When a Zn atom (bonded to 4 O; 2.87 Å from the defect) at an O vacancy (charge +2; the missing O was bonded to 1 In and 3 Zn; nearest metals Zn at 2.5 Å, In at 2.8 Å, Zn at 2.9 Å, Zn at 3.0 Å and Zn at 3.1 Å) in amorphous In-Zn oxide (In:Zn = 1:2) is calculated with DFT (r2SCAN) (remark: not checked against measurements; a learned potential made the glass; without the cell's charged background, about 0.2 eV higher per unit of positive charge; with the core hole its sign may differ), the Zn 1s XPS binding energy shift (initial-state approximation) referenced to the mean of all Zn sites in the defect-free film is 0.33 eV and the initial-state ΔBE(Zn 1s) vs. the same atom without the defect is 0.30 eV.
We ran DFT (r2SCAN) on a Zn atom (bonded to 4 O; 2.63 Å from the defect) at interstitial H (charge -1; as a hydroxyl; nearest metals In at 2.5 Å, Zn at 2.5 Å, Zn at 2.6 Å, Zn at 2.6 Å and Zn at 2.7 Å) in amorphous In-Zn oxide (In:Zn = 1:3) (remark: not checked against measurements; a learned potential made the glass; it may ionize in a larger cell; metals trap two of the electrons, and in HSE06 such forms are almost never as stable as charge +1; includes a lasting rearrangement of the glass; without the cell's charged background, about 0.2 eV higher per unit of positive charge; with the core hole its sign may differ) and found that its Zn 1s XPS binding energy shift (initial-state approximation) referenced to the mean of all Zn sites in the defect-free film is 0.41 eV and its initial-state ΔBE(Zn 1s) vs. the same atom without the defect is 0.09 eV.
When a Zn atom (bonded to 4 O; 2.80 Å from the defect) at an O vacancy (charge +2; the missing O was bonded to 1 Ga and 3 Zn; nearest metals Zn at 2.2 Å, Zn at 2.4 Å, Zn at 2.8 Å, Ga at 2.9 Å and Ga at 3.1 Å) in amorphous GaZnO_x (Ga/Zn = 1/5) is calculated with DFT (r2SCAN) (remark: not checked against measurements; a learned potential made the glass; includes a lasting rearrangement of the glass; without the cell's charged background, about 0.2 eV higher per unit of positive charge; with the core hole its sign may differ), the Zn 1s XPS binding energy shift (initial-state approximation) referenced to the mean of all Zn sites in the defect-free film is 0.39 eV and the initial-state ΔBE(Zn 1s) vs. the same atom without the defect is 0.23 eV.
When a Zn atom (bonded to 4 O; 3.82 Å from the defect) at an O vacancy (charge 0; the missing O was bonded to 3 Ga; nearest metals Ga at 1.4 Å, Ga at 1.6 Å, Ga at 2.0 Å, Zn at 3.4 Å and Ga at 3.5 Å) in amorphous GaZnO_x (Ga/Zn = 2/1) is calculated with DFT (r2SCAN) (remark: not checked against measurements; a learned potential made the glass; with the core hole its sign may differ), the Zn 1s XPS binding energy shift (initial-state approximation) referenced to the mean of all Zn sites in the defect-free film is -0.18 eV and the initial-state ΔBE(Zn 1s) vs. the same atom without the defect is 0.15 eV.
We ran DFT (r2SCAN) on a Zn atom (with a share of the trapped electrons; neighbours O at 1.91, 1.97 and 2.06 Å; nearest metal Ga at 2.52 Å; 2.91 Å from the defect) at interstitial H (charge -1; as a hydroxyl; nearest metals Ga at 2.4 Å, In at 2.8 Å, Zn at 2.9 Å, Zn at 3.0 Å and Ga at 3.6 Å) in amorphous In-Ga-Zn oxide (In:Ga:Zn = 3:2:1) (remark: not checked against measurements; a learned potential made the glass; it may ionize in a larger cell; metals trap two of the electrons, and in HSE06 such forms are almost never as stable as charge +1; includes a lasting rearrangement of the glass; without the cell's charged background, about 0.2 eV higher per unit of positive charge; with the core hole its sign may differ) and found that its Zn 1s XPS binding energy shift (initial-state approximation) referenced to the mean of all Zn sites in the defect-free film is 0.46 eV and its initial-state ΔBE(Zn 1s) vs. the same atom without the defect is 0.25 eV.
We ran DFT (r2SCAN) on a Zn atom (bonded to 4 O; 3.38 Å from the defect) at interstitial H (charge +1; as a hydroxyl; nearest metals Zn at 2.4 Å, Zn at 2.6 Å, Ga at 2.6 Å, In at 2.8 Å and Ga at 2.8 Å) in amorphous mixed oxide of indium, gallium and zinc in the atomic proportions 1:1:2 (remark: not checked against measurements; a learned potential made the glass; without the cell's charged background, about 0.2 eV higher per unit of positive charge; with the core hole its sign may differ) and found that its Zn 1s XPS binding energy shift (initial-state approximation) referenced to the mean of all Zn sites in the defect-free film is 0.27 eV and its initial-state ΔBE(Zn 1s) vs. the same atom without the defect is 0.22 eV.
When a Zn atom (bonded to 4 O; 3.84 Å from the defect) at an O vacancy holding one H (charge -1; as H on metal; the missing O was bonded to 4 In; nearest metals In at 1.9 Å, In at 2.0 Å, In at 2.3 Å, In at 2.9 Å and Zn at 3.7 Å) in amorphous In-Zn oxide (In:Zn = 5:1) is calculated with DFT (r2SCAN) (remark: not checked against measurements; a learned potential made the glass; it may ionize in a larger cell; metals trap two of the electrons, and in HSE06 such forms are almost never as stable as charge +1; without the cell's charged background, about 0.2 eV higher per unit of positive charge; with the core hole its sign may differ), the Zn 1s XPS binding energy shift (initial-state approximation) referenced to the mean of all Zn sites in the defect-free film is -0.39 eV and the initial-state ΔBE(Zn 1s) vs. the same atom without the defect is -0.28 eV.
We ran DFT (r2SCAN) on a Zn atom (bonded to 4 O; 3.50 Å from the defect) at interstitial H (charge -1; as a hydroxyl; nearest metals Zn at 2.5 Å, Ga at 2.5 Å, Zn at 2.6 Å, Ga at 2.7 Å and Zn at 2.8 Å) in amorphous Ga-Zn oxide (Ga:Zn = 1:2) (remark: not checked against measurements; a learned potential made the glass; it may ionize in a larger cell; metals trap two of the electrons, and in HSE06 such forms are almost never as stable as charge +1; without the cell's charged background, about 0.2 eV higher per unit of positive charge; with the core hole its sign may differ) and found that its Zn 1s XPS binding energy shift (initial-state approximation) referenced to the mean of all Zn sites in the defect-free film is -0.50 eV and its initial-state ΔBE(Zn 1s) vs. the same atom without the defect is -0.10 eV.
We ran DFT (r2SCAN) on a Zn atom (bonded to 4 O; 3.19 Å from the defect) at an O vacancy (charge +2; the missing O was bonded to 3 In and 1 Zn; nearest metals In at 2.3 Å, In at 2.4 Å, In at 2.7 Å, Zn at 2.8 Å and Zn at 3.2 Å) in amorphous In-Zn oxide (In:Zn = 1:5) (remark: not checked against measurements; a learned potential made the glass; without the cell's charged background, about 0.2 eV higher per unit of positive charge; with the core hole its sign may differ) and found that its Zn 1s XPS binding energy shift (initial-state approximation) referenced to the mean of all Zn sites in the defect-free film is 0.16 eV and its initial-state ΔBE(Zn 1s) vs. the same atom without the defect is -0.02 eV.
We ran DFT (r2SCAN) on a Zn atom (bonded to 5 O; 3.94 Å from the defect) at an O vacancy holding one H (charge +1; as H on metal; the missing O was bonded to 1 In, 2 Ga and 1 Zn; nearest metals Ga at 2.0 Å, Zn at 2.1 Å, In at 2.3 Å, Ga at 2.4 Å and Ga at 3.4 Å) in amorphous mixed oxide of indium, gallium and zinc in the atomic proportions 2:3:1 (remark: not checked against measurements; a learned potential made the glass; includes a lasting rearrangement of the glass; without the cell's charged background, about 0.2 eV higher per unit of positive charge; with the core hole its sign may differ) and found that its Zn 1s XPS binding energy shift (initial-state approximation) referenced to the mean of all Zn sites in the defect-free film is -0.41 eV and its initial-state ΔBE(Zn 1s) vs. the same atom without the defect is 0.12 eV.
We ran DFT (r2SCAN) on a Zn atom (bonded to 5 O; 3.49 Å from the defect) at interstitial H (charge +1; as a hydroxyl; nearest metals In at 2.5 Å, Zn at 2.6 Å, In at 2.6 Å, Zn at 2.7 Å and Zn at 2.8 Å) in amorphous mixed oxide of indium, gallium and zinc in the atomic proportions 2:1:3 (remark: not checked against measurements; a learned potential made the glass; without the cell's charged background, about 0.2 eV higher per unit of positive charge; with the core hole its sign may differ) and found that its Zn 1s XPS binding energy shift (initial-state approximation) referenced to the mean of all Zn sites in the defect-free film is -0.10 eV and its initial-state ΔBE(Zn 1s) vs. the same atom without the defect is 0.12 eV.
We ran DFT (r2SCAN) on a Zn atom (bonded to 4 O; 3.53 Å from the defect) at an O vacancy holding one H (charge +1; as H on metal; the missing O was bonded to 1 In and 2 Zn; nearest metals Zn at 1.8 Å, Zn at 1.9 Å, In at 2.4 Å, In at 3.4 Å and Zn at 3.5 Å) in amorphous InZnO_x (In/Zn = 1/1) (remark: not checked against measurements; a learned potential made the glass; without the cell's charged background, about 0.2 eV higher per unit of positive charge; with the core hole its sign may differ) and found that its Zn 1s XPS binding energy shift (initial-state approximation) referenced to the mean of all Zn sites in the defect-free film is -0.01 eV and its initial-state ΔBE(Zn 1s) vs. the same atom without the defect is -0.19 eV.
We ran DFT (r2SCAN) on a Zn atom (bonded to 4 O; 3.75 Å from the defect) at an O vacancy with one H 2.7 Å away (charge -1; as H on metal; the missing O was bonded to 2 In and 2 Zn; the metals nearest to the vacant site are In at 1.7 Å, Zn at 1.9 Å, In at 2.0 Å, Zn at 2.7 Å and Ga at 3.6 Å) in amorphous mixed oxide of indium, gallium and zinc in the atomic proportions 5:1:6 (remark: not checked against measurements; a learned potential made the glass; it may ionize in a larger cell; metals trap two of the electrons, and in HSE06 such forms are almost never as stable as charge +1; without the cell's charged background, about 0.2 eV higher per unit of positive charge; with the core hole its sign may differ) and found that its Zn 1s XPS binding energy shift (initial-state approximation) referenced to the mean of all Zn sites in the defect-free film is 0.10 eV and its initial-state ΔBE(Zn 1s) vs. the same atom without the defect is -0.03 eV.
When a Zn atom (bonded to 4 O; 3.94 Å from the defect) at an O vacancy (charge 0; the missing O was bonded to 1 Ga and 2 Zn; nearest metals Zn at 1.3 Å, Ga at 1.6 Å, Ga at 2.8 Å, Zn at 2.9 Å and Zn at 3.4 Å) in amorphous mixed oxide of indium, gallium and zinc in the atomic proportions 1:3:6 is calculated with DFT (r2SCAN) (remark: not checked against measurements; a learned potential made the glass; with the core hole its sign may differ), the Zn 1s XPS binding energy shift (initial-state approximation) referenced to the mean of all Zn sites in the defect-free film is 0.29 eV and the initial-state ΔBE(Zn 1s) vs. the same atom without the defect is 0.06 eV.
When a Zn atom (bonded to 4 O; 3.10 Å from the defect) at interstitial H (charge -1; as a hydroxyl; nearest metals Zn at 2.5 Å, Zn at 2.6 Å, In at 2.8 Å, Ga at 2.9 Å and Zn at 3.1 Å) in low-density amorphous structure of InGaZnO4 at 5.24 grams per cubic centimetre is calculated with DFT (r2SCAN) (remark: not checked against measurements; a learned potential made the glass; the structure isn't a minimum in HSE06; metals trap two of the electrons, and in HSE06 such forms are almost never as stable as charge +1; without the cell's charged background, about 0.2 eV higher per unit of positive charge; with the core hole its sign may differ), the Zn 1s XPS binding energy shift (initial-state approximation) referenced to the mean of all Zn sites in the defect-free film is -0.31 eV and the initial-state ΔBE(Zn 1s) vs. the same atom without the defect is -0.36 eV.
When a Zn atom (bonded to 4 O; 3.89 Å from the defect) at an O vacancy holding one H (charge -1; as H on metal; the missing O was bonded to 3 In; nearest metals In at 1.9 Å, In at 2.0 Å, In at 2.7 Å, Zn at 3.0 Å and Zn at 3.1 Å) in amorphous In-Zn oxide (In:Zn = 2:1) is calculated with DFT (r2SCAN) (remark: not checked against measurements; a learned potential made the glass; it may ionize in a larger cell; metals trap two of the electrons, and in HSE06 such forms are almost never as stable as charge +1; without the cell's charged background, about 0.2 eV higher per unit of positive charge; with the core hole its sign may differ), the Zn 1s XPS binding energy shift (initial-state approximation) referenced to the mean of all Zn sites in the defect-free film is -0.08 eV and the initial-state ΔBE(Zn 1s) vs. the same atom without the defect is -0.01 eV.
When a Zn atom (bonded to 6 O; to 5 O without the defect; 3.15 Å from the defect) at an O vacancy with one H 3.6 Å away (charge -1; as H on metal; the missing O was bonded to 2 In and 1 Zn; the metals nearest to the vacant site are In at 1.6 Å, In at 2.1 Å, In at 2.2 Å, Zn at 2.6 Å and Zn at 3.1 Å) in amorphous mixed oxide of indium, gallium and zinc in the atomic proportions 3:1:1 is calculated with DFT (r2SCAN) (remark: not checked against measurements; a learned potential made the glass; it may ionize in a larger cell; metals trap two of the electrons, and in HSE06 such forms are almost never as stable as charge +1; without the cell's charged background, about 0.2 eV higher per unit of positive charge; with the core hole its sign may differ), the Zn 1s XPS binding energy shift (initial-state approximation) referenced to the mean of all Zn sites in the defect-free film is -0.23 eV and the initial-state ΔBE(Zn 1s) vs. the same atom without the defect is -0.02 eV.
When a Zn atom (bonded to 4 O; 3.57 Å from the defect) at interstitial H (charge +1; as a hydroxyl; nearest metals Ga at 2.4 Å, Zn at 2.6 Å, Ga at 3.2 Å, Zn at 3.4 Å and Zn at 3.6 Å) in amorphous GaZnO_x (Ga/Zn = 1/1) is calculated with DFT (r2SCAN) (remark: not checked against measurements; a learned potential made the glass; includes a lasting rearrangement of the glass; without the cell's charged background, about 0.2 eV higher per unit of positive charge; with the core hole its sign may differ), the Zn 1s XPS binding energy shift (initial-state approximation) referenced to the mean of all Zn sites in the defect-free film is -0.23 eV and the initial-state ΔBE(Zn 1s) vs. the same atom without the defect is 0.12 eV.
When a Zn atom (bonded to 5 O; 2.17 Å from the defect) at an O vacancy (charge +2; the missing O was bonded to 2 Ga and 1 Zn; nearest metals Ga at 2.0 Å, Zn at 2.2 Å, Ga at 2.2 Å, Ga at 2.9 Å and Ga at 2.9 Å) in amorphous In-Ga-Zn oxide (In:Ga:Zn = 1:3:2) is calculated with DFT (r2SCAN) (remark: not checked against measurements; a learned potential made the glass; without the cell's charged background, about 0.2 eV higher per unit of positive charge; with the core hole its sign may differ), the Zn 1s XPS binding energy shift (initial-state approximation) referenced to the mean of all Zn sites in the defect-free film is 0.47 eV and the initial-state ΔBE(Zn 1s) vs. the same atom without the defect is 0.68 eV.
We ran DFT (r2SCAN) on a Zn atom (bonded to 5 O; 3.87 Å from the defect) at an O vacancy holding one H (charge -1; as H on metal; the missing O was bonded to 1 In and 2 Ga; nearest metals In at 1.7 Å, Ga at 1.9 Å, Ga at 1.9 Å, Ga at 3.2 Å and Ga at 3.6 Å) in amorphous In-Ga-Zn oxide (In:Ga:Zn = 1:4:1) (remark: not checked against measurements; a learned potential made the glass; metals trap two of the electrons, and in HSE06 such forms are almost never as stable as charge +1; without the cell's charged background, about 0.2 eV higher per unit of positive charge; with the core hole its sign may differ) and found that its Zn 1s XPS binding energy shift (initial-state approximation) referenced to the mean of all Zn sites in the defect-free film is -0.39 eV and its initial-state ΔBE(Zn 1s) vs. the same atom without the defect is 0.02 eV.
When a Zn atom (bonded to 5 O; 2.41 Å from the defect) at interstitial H (charge +1; as a hydroxyl; nearest metals Zn at 2.4 Å, Zn at 2.4 Å, Zn at 2.4 Å, Zn at 2.6 Å and In at 2.7 Å) in amorphous mixed oxide of indium, gallium and zinc in the atomic proportions 1:1:4 is calculated with DFT (r2SCAN) (remark: not checked against measurements; a learned potential made the glass; includes a lasting rearrangement of the glass; without the cell's charged background, about 0.2 eV higher per unit of positive charge; with the core hole its sign may differ), the Zn 1s XPS binding energy shift (initial-state approximation) referenced to the mean of all Zn sites in the defect-free film is 0.02 eV and the initial-state ΔBE(Zn 1s) vs. the same atom without the defect is -0.10 eV.
When a Zn atom (bonded to 4 O; 3.30 Å from the defect) at interstitial H (charge -1; as H on metal; nearest metals Ga at 1.6 Å, In at 2.6 Å, Ga at 2.7 Å, Zn at 2.7 Å and Ga at 2.8 Å) in amorphous In-Ga-Zn oxide (In:Ga:Zn = 2:1:1) is calculated with DFT (r2SCAN) (remark: not checked against measurements; a learned potential made the glass; usually not the lowest form at this charge; without the cell's charged background, about 0.2 eV higher per unit of positive charge; with the core hole its sign may differ), the Zn 1s XPS binding energy shift (initial-state approximation) referenced to the mean of all Zn sites in the defect-free film is -0.16 eV and the initial-state ΔBE(Zn 1s) vs. the same atom without the defect is -0.01 eV.
We ran DFT (r2SCAN) on a Zn atom (bonded to 4 O; 3.14 Å from the defect) at interstitial H (charge -1; as H on metal; nearest metals In at 1.7 Å, Ga at 1.8 Å, Ga at 2.5 Å, Zn at 3.1 Å and Ga at 3.4 Å) in amorphous In-Ga-Zn oxide (In:Ga:Zn = 1:2:1) (remark: not checked against measurements; a learned potential made the glass; usually not the lowest form at this charge; includes a lasting rearrangement of the glass; without the cell's charged background, about 0.2 eV higher per unit of positive charge; with the core hole its sign may differ) and found that its Zn 1s XPS binding energy shift (initial-state approximation) referenced to the mean of all Zn sites in the defect-free film is 0.09 eV and its initial-state ΔBE(Zn 1s) vs. the same atom without the defect is -0.07 eV.